First-principles data

SnHg$_2$ZnS$_4$ [I-42m] by r²SCAN => formation energy from the elements -0.37 eV atom⁻¹
TaNbAsP [Imm2] by r2SCAN-L => formation energy from the elements -0.80 eV atom⁻¹